First-principles data

Within DFT-PBE, the (0001) surface of SnGe [P-6m2] (14.4 Å film, hydrogen-capped) is found to have a work function Φ of 4.5 eV.
A (010) slab of AuAl [P21/m] (5.2 Å slab) was studied in DFT-PBEsol, where its work function Φ equals 4.3 eV.
Within DFT-PBE, a (11-20) slab of α-CTa2 (4.6 Å slab) is found to have a work function Φ of 3.6 eV.
A (110) slab of HfTaSi [Fmmm] (6.7 Å slab) was studied in DFT-PBE, where its work function Φ equals 3.7 eV.
Within DFT-PBE, a (001) slab of epsilon-FeSi-type nickel monosilicide (6.7 Å slab) is found to have a work function Φ of 4.7 eV. Experimentally, NiSi (Pnma) has a work function of 4.84 eV.
Within DFT-PBE, a (010) slab of Ti2PtNiSi2 [Pmc21] (14.5 Å slab) is found to have a work function Φ of 4.1 eV.
Within DFT-PBEsol, the (111) surface of Au [Fm-3m] (14.1 Å film) is found to have a work function Φ of 5.3 eV. Measurements on it find a work function of 5.3 eV (single crystal, (111) face).
Within DFT-PBE, a sheet of HfSnSe4 is found to have a work function Φ of 6.0 eV.
A (001) slab of GaAl2 [C2/c] (6.9 Å slab) was studied in DFT-PBEsol, where its work function Φ equals 4.0 eV.
A (001) slab of C54-titanium disilicide (17.0 Å slab) was studied in DFT-PBE, where its work function Φ equals 3.8 eV. In the lab, TiSi2 (Fddd) shows a work function of 3.95 eV.
Within RPBE, a (001)-oriented film of hafnium(IV) carbide (~9 Å thick, outermost Hf replaced by Nb) is found to have a work function Φ of 3.5 eV.
Within DFT-PBE, the (001) surface of α-MoSi2 [I4/mmm] (11.7 Å film) is found to have a work function Φ of 4.4 eV. Experiment gives MoSi2 (I4/mmm) a work function of 4.73 eV.
Within PBE+D3(BJ), a freestanding sheet of BiScSe2Te [R3m] (3-layer) (remark: doubtful) is found to have a work function Φ of 5.6 eV.
The (100) surface of Au9HgSn2 [C2] (8.7 Å film) was studied in DFT-PBE, where its work function Φ equals 4.5 eV.
The (11-20) surface of rhombohedral Sb [R-3m] (8.8 Å film) was studied in optB88-vdW, where its work function Φ equals 4.4 eV. As measured, Sb (A7, R-3m) has a work function of 4.56 eV (photoelectric).
Within DFT-PBEsol, a (110) film of WMo2 (about 9 Å thick, with Nb for the outermost Mo) is found to have a work function Φ of 4.7 eV.